| Compound | Space group | Method | Density of states within about 0.2 eV of the Fermi level [states/eV per atom] | Mean Fermi velocity [10⁵ m/s] |
|---|---|---|---|---|
| Pd2LiBi | Fm-3m | GGA-PBEsol | 0.447 | 6.677 |